First-principles data

Compound  Space group  Case  experiment  Theory  Remark  Result
tetragonal AgNi₃Co₂  P4/mmm, #123  (001) biaxial strain, ε_∥ = +1.5%, ε_⊥ = 0  -  DFT-r2SCAN  -  mean density of states in a window of roughly ±0.2 eV centred on E_F 0.823 states/eV per atom; degree of spin polarisation around E_F -67.49 %; maximum spin magnetic moment on a single atom 2.076 μB; strain energy per atom 6.555 meV atom⁻¹; mean biaxial stress (tension positive) 5.631 GPa
tetragonal AlNi₂Mg  P4/mmm, #123  ε_[110] = +1.5%, uniaxial  -  WC  -  mean density of states in a window of roughly ±0.2 eV centred on E_F 0.537 states/eV per atom; Fermi velocity averaged over the Fermi surface 4.963 10⁵ m/s
ReB2  R-3m  +0.8% biaxial strain in the (10-10) plane  -  DFT-PBEsol  -  mean density of states in a window of roughly ±0.2 eV centred on E_F 0.284 states/eV per atom; strain energy per atom 2.521 meV atom⁻¹; mean biaxial stress (tension positive) 5.571 GPa
cubic ZnMg₃N  Pm3̄m, #221  -  -  DFT-HSE06  -  mean density of states in a window of roughly ±0.2 eV centred on E_F 0.260 states/eV per atom
orthorhombic TiHf₂Si₆  C222, #21  -  -  DFT-r2SCAN  -  mean density of states in a window of roughly ±0.2 eV centred on E_F 0.362 states/eV per atom
In2PSb  C2/m  -  -  DFT-HSE06  -  mean density of states in a window of roughly ±0.2 eV centred on E_F 0.393 states/eV per atom; Fermi velocity averaged over the Fermi surface 8.803 10⁵ m/s; shear modulus (VRH average) 23.53 GPa; isotropic Young's modulus in the Voigt–Reuss–Hill (VRH) scheme 63.11 GPa; Poisson's ratio ν_H in the Hill approximation 0.341; longitudinal acoustic velocity (polycrystalline average) 3.855 km/s
trigonal HfNa₂As₂  P3̄m1, #164  -  -  TPSS  -  mean density of states in a window of roughly ±0.2 eV centred on E_F 0.091 states/eV per atom
B2 PdMn  -  sheared by +5.4% between the [110] and [001] axes  unstrained PdMn (P4/mmm): ordered moment 4.4 μB (for Mn, neutron diffraction)  DFT-PBEsol  not the ground state  mean density of states in a window of roughly ±0.2 eV centred on E_F 0.589 states/eV per atom; degree of spin polarisation around E_F -54.48 %; maximum spin magnetic moment on a single atom 3.925 μB; strain energy per atom 12.49 meV atom⁻¹; tangential stress 5.093 GPa
Rh3CuNi4  P4/mmm  -  -  r²SCAN+SOC  -  mean density of states in a window of roughly ±0.2 eV centred on E_F 0.990 states/eV per atom; maximum spin magnetic moment on a single atom 0.952 μB; largest single-atom μ_orb (magnitude) 0.067 μB
ZnSiO3  Pm-3m  -  -  DFT (LDA)  -  mean density of states in a window of roughly ±0.2 eV centred on E_F 0.124 states/eV per atom; shear modulus (VRH average) 123.2 GPa; isotropic Young's modulus in the Voigt–Reuss–Hill (VRH) scheme 320.7 GPa; C11 377.8 GPa; C12 215.0 GPa; C44 162.6 GPa
AlV₂C MAX phase  P6₃/mmc, #194  ε_[112̄0] = -3%, uniaxial  -  DFT (LDA)  -  mean density of states in a window of roughly ±0.2 eV centred on E_F 0.532 states/eV per atom; strain energy per atom 11.61 meV atom⁻¹; uniaxial stress σ (positive in tension) -10.63 GPa
tetragonal CuIrNb₂  P4/mmm, #123  -  -  DFT-PBEsol  -  mean density of states in a window of roughly ±0.2 eV centred on E_F 0.952 states/eV per atom; shear modulus (VRH average) 72.97 GPa; isotropic Young's modulus in the Voigt–Reuss–Hill (VRH) scheme 196.7 GPa; C11 361.5 GPa; C12 120.5 GPa; C13 174.2 GPa
cubic SnMgTe  F4̄3m, #216  -  -  v2-sregTM  -  mean density of states in a window of roughly ±0.2 eV centred on E_F 0.502 states/eV per atom; Fermi velocity averaged over the Fermi surface 4.807 10⁵ m/s
tetragonal Ga₃InBa  I4̄m2, #119  (001) in-plane biaxial strain of +2%  -  r²SCAN-L  -  mean density of states in a window of roughly ±0.2 eV centred on E_F 0.287 states/eV per atom; strain energy per atom 4.250 meV atom⁻¹; mean biaxial stress (tension positive) 1.347 GPa
tetragonal AlW₂  I4/mmm, #139  -  -  DFT-r2SCAN  -  mean density of states in a window of roughly ±0.2 eV centred on E_F 0.695 states/eV per atom; Fermi velocity averaged over the Fermi surface 3.972 10⁵ m/s
rhombohedral Hf₃S₂SeTe₃  R3, #146  (0001) in-plane biaxial strain of -1%  -  DFT (LDA)  -  mean density of states in a window of roughly ±0.2 eV centred on E_F 0.236 states/eV per atom
tetragonal AlCuAg  I4mm, #107  -  -  DFT-PBEsol  -  mean density of states in a window of roughly ±0.2 eV centred on E_F 0.224 states/eV per atom; Fermi velocity averaged over the Fermi surface 10.96 10⁵ m/s; shear modulus (VRH average) 31.79 GPa; isotropic Young's modulus in the Voigt–Reuss–Hill (VRH) scheme 88.16 GPa; C11 140.8 GPa; C12 136.5 GPa
rhombohedral CdGeN₂  R3m, #160  cell parameters taken from ZnGeN₂  -  rVV10  -  mean density of states in a window of roughly ±0.2 eV centred on E_F 0.098 states/eV per atom
tetragonal W₂TaZrGe₂  P4mm, #99  -  -  DFT-r2SCAN  -  mean density of states in a window of roughly ±0.2 eV centred on E_F 0.645 states/eV per atom
tetragonal Au₂Ti  I4/mmm, #139  -  -  mBEEF  -  mean density of states in a window of roughly ±0.2 eV centred on E_F 0.462 states/eV per atom; Fermi velocity averaged over the Fermi surface 3.222 10⁵ m/s; degree of spin polarisation around E_F 47.83 %; maximum spin magnetic moment on a single atom 0.459 μB
Ti3RuAl3Sn2  P-62m  -  -  r²SCAN+rVV10  -  mean density of states in a window of roughly ±0.2 eV centred on E_F 0.657 states/eV per atom
tetragonal Sb₄AlNAs₄  I4̄, #82  cell parameters taken from Sb₄GaNAs₄  -  r²SCAN+rVV10  -  mean density of states in a window of roughly ±0.2 eV centred on E_F 0.078 states/eV per atom
orthorhombic CuCa₂O₃  Immm, #71  -  -  DFT-PBEsol  -  mean density of states in a window of roughly ±0.2 eV centred on E_F 0.116 states/eV per atom
rhombohedral Mg₃Ba₂Si  R3̄m, #166  -  -  HSEsol  -  mean density of states in a window of roughly ±0.2 eV centred on E_F 0.537 states/eV per atom; shear modulus (VRH average) 21.67 GPa; isotropic Young's modulus in the Voigt–Reuss–Hill (VRH) scheme 53.10 GPa; C11 63.55 GPa; C12 22.46 GPa; C13 15.44 GPa